KBaBi [F-43m] / r2SCAN+rVV10 / ΔEf -0.87 eV atom⁻¹
RbPt2Br5 [C2/c] / r2SCAN+rVV10 / ΔEf -0.64 eV atom⁻¹
TlCuHfTe3 [Cmmm] / r2SCAN+rVV10 / ΔEf -0.60 eV atom⁻¹
Cu2Sb-type MnZnSb [P4/nmm] / r2SCAN / ΔEf -0.01 eV atom⁻¹